Calculated properties

crystal  symmetry  case  theory  result
GeSiO4  P21  -  HSE06@PBE  theoretical E_gap 6.29 eV
trigonal AlGaNP  P3m1, No. 156  (11-20) facet, thickness t = 7.0 Å  DFT-PBE  surface energy per unit area 0.30 J m-2